Calculated properties

Within DFT (PBEsol), the band of the antisymmetric Mo-N stretch of N bonded to two C and Mo (mixed with the symmetric N-C stretch of CH3 bonded to N; rock of CH3 bonded to N; one mode per cell) at the reacting site after the step O-Mo(NMe2)3* → O-MoH(NMe2)2* + MeN=CH2 (earlier: Mo(NMe2)4 binds at O-H and loses NMe2 as HNMe2) on α-cristobalite SiO2(101) with 4.9 single silanols per nm² (1.6 nm² cell) (remark: such values missed their lab check in r2SCAN+rVV10; the product may have lower forms) is found to have an ω_harm of 587 cm^-1.